DFT results

beta-silicon nitride (P6₃/m), Mg_Si–Hf_Si pair, charge -1, spin 1/2, about Cs symmetry, nucleus: Si with 4 N at 1.73 to 1.75 Å, 3.23 Å from the atom with the most spin, mean of 2 alike / HSE06 (remark: the isotropic part lacks core polarization) / eigenvalue of A(²⁹Si) closest to zero 1.98 MHz / intermediate-magnitude principal value of the ²⁹Si hyperfine tensor 3.53 MHz / ²⁹Si A-tensor eigenvalue of greatest magnitude 3.66 MHz
hexagonal lanthana, Si_La–N_O pair, charge +1, spin 1/2, on the O site with 6 La at a mean 2.73 Å, about Cs symmetry, nucleus: Si with 4 O at 1.65 to 1.68 Å, part of the defect, 3.62 Å from the atom with the most spin / HSE06 (remark: this charge is never the stable one; the isotropic part lacks core polarization) / eigenvalue of A(²⁹Si) closest to zero 0.13 MHz / intermediate-magnitude principal value of the ²⁹Si hyperfine tensor 1.18 MHz / ²⁹Si A-tensor eigenvalue of greatest magnitude 1.27 MHz
h-boron nitride (P6₃/mmc), Hᵢ–Si_B pair, at the measured lattice, charge +1, spin 1/2, about Cs symmetry, nucleus: Si with 3 N at 1.69 to 1.80 Å, part of the defect and with the most spin / HSE06 (remark: this charge is never the stable one; the isotropic part lacks core polarization) / eigenvalue of A(²⁹Si) closest to zero -927 MHz / intermediate-magnitude principal value of the ²⁹Si hyperfine tensor -929 MHz / ²⁹Si A-tensor eigenvalue of greatest magnitude -1118 MHz
4H-silicon carbide, Sc_Si–B_C pair, 4H polytype, charge -1, spin 1/2, on the hexagonal site of C and the quasi-cubic site of Si, about Cs symmetry, nucleus: Si with 3 C at 1.88 to 1.89 Å and 1 B at 1.90 Å, 1.9 Å from the atom with the most spin, mean of 2 alike / HSE06 (remark: the isotropic part lacks core polarization) / eigenvalue of A(²⁹Si) closest to zero 27.4 MHz / intermediate-magnitude principal value of the ²⁹Si hyperfine tensor 28.8 MHz / ²⁹Si A-tensor eigenvalue of greatest magnitude 31.1 MHz